Calculated properties

With MACE-MPA-0 (machine-learned potential), we obtain for Ba2Hf3O8 (No. 12) a bulk elastic modulus of 102 GPa.

Calculations on In7FeP8 (P-4m2) (far pair) with HSE06 yield a calculated widest band gap in the vicinity of the Fermi level of 0.934 eV, a calculated energy gap between occupied and unoccupied states of 0.934 eV, a net spin magnetic moment per cell of 10 μB and a highest spin moment of any atom of 3.848 μB.

With PBEsol, we obtain for a Hf-on-Sc substitution in Sc3C2 (No. 167) (sublattice concentration 1/18) a substitution energy E_sub of -0.26 eV.

Calculations on CsRbPdSe2 (No. 12) with HSE06 yield a heat of formation of -1.03 eV atom⁻¹.

Calculations on a neutral S vacancy (next to 3 Sb) in CrSb3S8 (R-3m) (24-atom cell, from the pure elements) with r²SCAN+rVV10 (remark: doubtful: it includes the strain energy of another functional's geometry) yield a formation energy of 1.07 eV.

With r²SCAN+rVV10, we obtain for a Sb-on-Te substitution (site 3 of 3) in ordered PbSe0.5Te0.5 (No. 6) (sublattice concentration 1/6) a substitution energy E_sub of 1.30 eV.

With PBEsol, we obtain for TaRu2In (No. 123) a minimum optical phonon frequency ω_min at the Γ point (imaginary modes negative) of 107.2 1/cm.

Calculations on CV2 (P-3m1) with MS-B86bl yield a D(E) averaged from about 0.4 eV below to about 0.4 eV above E_F of 0.545 states/eV per atom.

Calculations on the (11-20) surface plane of YPtP (No. 187) (6.1 Å thick film) with LDA yield a D(E) averaged from about 0.2 eV below to about 0.2 eV above E_F of 0.389 states/eV per atom.

Calculations on the (11-20) surface of HfTa2MoC3 (R3m) (4.7 Å film) with SevenNet-l3i5 (machine-learned potential) yield an E_surf of 2.62 J/m².

Calculations on Sr3Al2Ge4 (No. 12) with HSE12 yield a calculated electronic band gap of 0.00 eV.

Calculations on TiNb2Ge2 (P4/mbm) with PET-OMAD-S (machine-learned potential) yield a bulk elastic modulus of 158 GPa.

Calculations on the (11-20) surface plane of Pd2AgCuIn (No. 160) (7.2 Å thick film) with r²SCAN yield an E_surf of 0.96 J/m².

Calculations on the (001) surface plane of RbSrCl3 (No. 62) (15.2 Å thick film) with HSE06 yield an electron affinity χ of 1.68 eV.

Calculations on Na2Ge2BiSbTe6 (No. 8) with PBEsol yield a theoretical density of 6.045 g/cm^3, a ⟨d_NN⟩ of 3.025 Å, an a of 23.43 Å, a unit-cell edge length b of 4.282 Å, a lattice parameter c of 7.435 Å and an angle between the a and c axes of the conventional cell of 108.5 deg.

Calculations on the (100) surface plane of MnCu2Zn6 (No. 12) (10.5 Å thick film) with r²SCAN (remark: not the ground state) yield a net spin moment of 0.42 μB per atom.

Calculations on an Ag-on-Fe substitution in FeSi (No. 221) (3.7% Ag-doped) with LDA (remark: doubtful) yield a D(E) averaged from about 0.4 eV below to about 0.4 eV above E_F of 0.575 states/eV per atom.

Calculations on PbBiAsO5 (No. 2) with r²SCAN+rVV10 yield a heat of formation of -1.48 eV atom⁻¹.

Calculations on a neutral Rh-site vacancy in Li2RhGa (No. 216) (32-atom supercell) with HSE06 yield a D(E) averaged from about 0.4 eV below to about 0.4 eV above E_F of 0.263 states/eV per atom.

With mBEEF, we obtain for Ta2Nb2C5 (No. 8) a D(E) averaged from about 0.4 eV below to about 0.4 eV above E_F of 0.357 states/eV per atom.

With WC, we obtain for the neutral H interstitial in Sr3P2 (No. 164) (supercell size: 30 atoms, chemical potential limit: P-rich) (remark: doubtful: it includes the strain energy of another functional's geometry) a formation energy of 0.62 eV.

With r²SCAN+D3(BJ), we obtain for a neutral Cu interstitial in BaP2O4H4 (Ccce) (44-atom cell) a net spin magnetic moment per cell of 1 μB and a highest spin moment of any atom of 0.063 μB.

With HSE06, we obtain for the (010) surface plane of IrNi5Zn6 (No. 65) (18.3 Å thick film) (remark: doubtful: it includes the strain energy of another functional's geometry) an E_surf of 1.64 J/m².

Calculations on an In-on-Sn substitution in Tl2Sn2S3 (No. 15) (sublattice concentration 1/8) with PBEsol yield a substitution energy E_sub of 0.58 eV.